DFT results

tetragonal Ba2TiSe4(100) slab (I4/mmm, No. 139), film thickness 9.8 Å by r²SCAN+SOC (remark: doubtful: it includes the strain energy of another functional's geometry) => surface energy 0.40 J/m2
tetragonal BaAg3Sn(100) slab (I4mm, No. 107), film thickness 9.9 Å by r²SCAN => surface energy 0.75 J/m2
trigonal KMnSbI6(11-20) slab (P312, No. 149), film thickness 3.8 Å by r²SCAN+rVV10 (remark: doubtful: it includes the strain energy of another functional's geometry) => surface energy 0.18 J/m2
orthorhombic WPt2(001) slab (Cmcm, No. 63), film thickness 4.5 Å by r²SCAN => surface energy 2.06 J/m2
tetragonal Pt4NiAu(101) slab (P4/mmm, No. 123), film thickness 10.7 Å by PBEsol => surface energy 2.00 J/m2
tetragonal Nb4WGe3(100) slab (I4/mcm, No. 140), film thickness 10.0 Å by PBEsol => surface energy 2.63 J/m2
rhombohedral NbAu2Ag(11-20) slab (R3m, No. 160), film thickness 4.4 Å by r²SCAN => surface energy 1.28 J/m2
AgSbS2 (Pnma), (100) surface, 15.4 Å film by optPBE-vdW (remark: doubtful: it includes the strain energy of another functional's geometry) => surface energy 0.43 J/m2
orthorhombic PtAu(100) slab (Cmmm, No. 65), film thickness 6.9 Å by vdW-DF3-opt1 (remark: doubtful: it includes the strain energy of another functional's geometry) => surface energy 2.13 J/m2
monoclinic gallium vanadate(001) slab (C2/m, No. 12), film thickness 6.2 Å by r²SCAN => surface energy 0.43 J/m2
monoclinic GaAl4PAs4(010) slab (Cm, No. 8), film thickness 6.0 Å by PBEsol => surface energy 0.88 J/m2
AuCu4 (I4/m), (110) surface, 12.4 Å film by PBEsol => surface energy 1.82 J/m2; vs measured: Cu0.8Au0.2 (alloy): mean surface energy = 1.16 J/m² (1123 K)
orthorhombic CsRbAuP(010) slab (Ama2, No. 40), film thickness 15.2 Å by PBEsol => surface energy 0.45 J/m2
tetragonal aluminium phosphide(001) slab (P4_2/mnm, No. 136), film thickness 3.9 Å by WC (remark: doubtful: it includes the strain energy of another functional's geometry) => surface energy 0.83 J/m2
monoclinic lanthanum titanium trioxide(001) slab (C2/m, No. 12), film thickness 17.5 Å by PBEsol => surface energy 1.50 J/m2
tetragonal CeRh2Ge2(100) slab (I4/mmm, No. 139), film thickness 8.2 Å by HISS (remark: doubtful: it includes the strain energy of another functional's geometry) => surface energy 1.62 J/m2
tetragonal Cd2SPo(110) slab (I-42d, No. 122), film thickness 6.7 Å by HSE06 => surface energy 0.27 J/m2
monoclinic Mg2YGa4(100) slab (C2/c, No. 15), film thickness 8.1 Å by PET-OMat-S (machine-learned potential) => surface energy 0.87 J/m2
CaLaSe2 (I41/amd), (001) surface, 14.8 Å film by r²SCAN => surface energy 0.51 J/m2
orthorhombic SrYAgSSe2(110) slab (Cmcm, No. 63), film thickness 7.8 Å by PBEsol => surface energy 0.71 J/m2
cubic Pd6Ag2B(111) slab (Fm-3m, No. 225), film thickness 9.3 Å by PBEsol => surface energy 1.42 J/m2
VCo2NiSi5 (Imm2), (100) surface, 3.7 Å film by PBEsol => surface energy 1.98 J/m2
hexagonal La3Pt2NiIn3(10-10) slab (P-62m, No. 189), film thickness 6.6 Å by r²SCAN+rVV10 => surface energy 1.36 J/m2
tetragonal Pd3Au(100) slab (I4/mmm, No. 139), film thickness 9.8 Å by MACE-MPA-0 (machine-learned potential) => surface energy 1.43 J/m2
Sr3Au2Sn2 (C2/m), (001) surface, 15.1 Å film by r²SCAN => surface energy 0.72 J/m2
Ru2Co3 (C2/m), (100) surface, 3.6 Å film by r²SCAN => surface energy 2.63 J/m2
orthorhombic germanium oxide(010) slab (Pna2_1, No. 33), film thickness 7.2 Å by HSEsol (remark: doubtful: it includes the strain energy of another functional's geometry) => surface energy 1.64 J/m2
rhombohedral Cd4ZnSe2Te3(11-20) slab (R3m, No. 160), film thickness 8.8 Å by r²SCAN => surface energy 0.27 J/m2
YRh2Sn (P63/mmc), (10-10) surface, 7.7 Å film by AM05 (remark: doubtful: it includes the strain energy of another functional's geometry) => surface energy 1.81 J/m2
cubic ZrRhZnIn(110) slab (F-43m, No. 216), film thickness 6.9 Å by r²SCAN+SOC (remark: doubtful: it includes the strain energy of another functional's geometry) => surface energy 1.40 J/m2
trigonal barium metatantalate(11-20) slab (P-31m, No. 162), film thickness 5.3 Å by BEEF-vdW (remark: doubtful: it includes the strain energy of another functional's geometry) => surface energy 0.65 J/m2
trigonal Zr4CN3(11-20) slab (P-3m1, No. 164), film thickness 8.0 Å by LDA (remark: doubtful: it includes the strain energy of another functional's geometry) => surface energy 3.01 J/m2